[HISS] two-Si-backed N dangling-bond trap near Si3N4 on polar-face Al0.25Ga0.75N, 2.4 Å into the amorphous Si3N4 from interface 2, the N face, (000-1), of Al0.25Ga0.75N against Si3N4, total charge 0, reaction: N-H + H′2 → N-H′ + HH′ (remark: one path at one site in one model; an end point may not be fully relaxed; not checked against measurements): initial-state energy E_IS referenced to the isolated neutral passivated dangling bond and H2(g) = 0.33 eV